Simulation summary

Q: What does r2SCAN+rVV10 give for Bi4Te3S3 (R3m)?
A: The density is 7.20 g/cm³, the energy above competing phases is 14 meV/atom and the cohesive energy is 3.05 eV/atom.

Q: What does linear response in r2SCAN give for Li2Nb5Pd (P4/nmm, tetragonal) (spin-orbit: if heavy)?
A: The electron-phonon coupling λ is 0.99.

Task: estimate the r2SCAN+rVV10 result for the (011) facet of NbI3 (Pmmn, orthorhombic).
Answer: surface energy 0.14 J/m²

Q: What does DFT (r2SCAN) give for Nb19Ge5 (P2/m, monoclinic)?
A: The volume is 17.2 Å³ per atom.

Task: estimate the DFT (r2SCAN) result for Be2GeSiN4 (P21).
Answer: bulk modulus 222 GPa

Task: estimate the r2SCAN+rVV10 result for Ca5Y2Te7 (I4/mmm, tetragonal).
Answer: density 4.89 g/cm³, energy above competing phases 15 meV/atom, cohesive energy 4.48 eV/atom and states at Fermi level 0.20 per eV per atom

Task: estimate the hybrid DFT (HSE06) result for Gd3ScO6 (P21/c, monoclinic).
Answer: calculated least direct gap 6.16 eV and calculated band gap with spin-orbit coupling 6.11 eV

Task: estimate the r2SCAN+U result for CuPdO2 (I4122, tetragonal).
Answer: calculated least direct gap 1.30 eV

Task: estimate the hybrid DFT (HSE06) result for Tl2HgSe2 (I4/mmm).
Answer: calculated least direct gap 0.58 eV

Q: What does HSE06+D3 give for V2BrClF4 (P2/m, monoclinic) (temperature: 300)?
A: The share of the heat-carrying phonons' scattering that is by four-phonon collisions at 300 K by the Boltzmann equation in HSE06 is 11.3 % and the free path beyond which half of the heat is carried at 300 K by the Boltzmann equation in HSE06 is 14.4 nm.

Task: estimate the DFT (r2SCAN) result for Rb2Ba3Ta2W2O15 (P-3m1).
Answer: shear modulus 46 GPa and Young's modulus 117 GPa

Q: What does r2SCAN+rVV10 give for Cu2ZnHfTe4 (P-42m)?
A: The density is 6.71 g/cm³, the energy above competing phases is 50 meV/atom and the cohesive energy is 3.82 eV/atom.

Task: estimate the r2SCANh result for ordered ZnGeAs0.5P1.5 (C2, monoclinic).
Answer: volume 20.4 Å³ per atom

Task: estimate the hybrid DFT (HSE06) result for MgTeS3 (R3c, rhombohedral).
Answer: calculated least direct gap 1.46 eV and calculated band gap with spin-orbit coupling 1.18 eV

Q: What does DFT (r2SCAN) give for InGaAl2Bi3As (Cm, monoclinic)?
A: The density is 6.30 g/cm³, the energy above competing phases is 64 meV/atom, the cohesive energy is 2.89 eV/atom and the states at Fermi level is 0.00 per eV per atom.

Q: What does DFT (r2SCAN) give for the (0001) facet of Zn(OH)2·H2O (P31c, trigonal)?
A: The surface energy is 0.36 J/m².

Q: What does r2SCAN+U give for Mg4VO5 (I4/m)?
A: The calculated least direct gap is 2.55 eV.

Q: What does DFT (r2SCAN) give for ZrSBr (F-43m, cubic)?
A: The volume is 25.8 Å³ per atom.

In the lab, In2O3 (C-M2O3 type, Ia-3) shows a formation enthalpy of -926 kJ/mol, or -1.92 eV/atom (298 K).
Q: What does DFT (r2SCAN) give for In2O3 (C2/m)?
A: The energy of formation is -1.76 eV per atom.

Q: What does Meep, on r2SCAN with the gap of HSE06 give for GaAl2SI5 (P-1, triclinic) (gap: HSE06, wavelength: 193, period: 100, width: 30, height: 150)?
A: The wire-grid extinction ratio at 193 nm is 33.1 dB and the wire-grid transmittance at 193 nm is 30 %.

Q: What does r2SCAN+rVV10 give for Hf3TeS5 (P31m, trigonal)?
A: The density is 6.22 g/cm³, the energy above competing phases is 14 meV/atom and the cohesive energy is 5.87 eV/atom.

Task: estimate the r2SCAN's bands fitted to HSE06's (with spin-orbit coupling) result for BaSr2PbTe4 (Pmmm, orthorhombic) (temperature: 600, bands: hse06, doping: 21).
Answer: band gap of the bands used, in HSE06 with spin-orbit coupling, negative for an overlap 1.81 eV

Task: estimate the DFT (r2SCAN) result for V4Mn3Al (R3m, rhombohedral).
Answer: volume 13.2 Å³ per atom

Q: What does DFT (r2SCAN) give for Ti3N (P6322, hexagonal) (spin-orbit: if heavy)?
A: The logarithmic mean energy of the phonons that couple is 22.7 meV and the product of λ and the phonons' mean square energy in r2SCAN, with any correction for spin-orbit coupling is 228 meV².

Task: estimate the DFT (r2SCAN) result for Sc7Ti2TaN10 (C2/m, monoclinic).
Answer: volume 10.8 Å³ per atom

Task: estimate the Meep, on r2SCAN result for ReIrB (P63mc, hexagonal).
Answer: contrast of the mask's dense lines 94.1 % and mask's difference in best focus between two pitches 7.8 nm

Task: estimate the DFT (r2SCAN) result for Ba6Bi7O21 (R-3, rhombohedral).
Answer: volume 16.6 Å³ per atom

Task: estimate the DFT (r2SCAN) result for Ti3BeB5 (P-62m, hexagonal).
Answer: resistivity at 300 K 7.9 μΩ cm

Q: What does r2SCAN+rVV10, from the optical spectrum give for IrPdPt (P4/nmm, tetragonal)?
A: The plasma energy of the free electrons is 6.32 eV.

Q: What does DFT (r2SCAN) give for Sc3Ni3Si (Cmcm, orthorhombic)?
A: The net moment is 0.00 μB per atom.

Task: estimate the DFT (r2SCAN) result for Lu4Al2O9 (P21/c, monoclinic).
Answer: bulk modulus 151 GPa

Q: What does r2SCAN+rVV10 give for the (10-10) surface of Pd2Pt (P-3m1)?
A: The work function is 5.20 eV.